First-principles data

Q: What does r2SCAN+rVV10 give for a Ca3SiO (001)/cubic LaAlO3 (110) stack?
A: The work of interfacial separation is 0.976 J m⁻², the smallest cross-interface atomic separation is 2.17 Å and the interfacial dipole energy is -0.520 eV.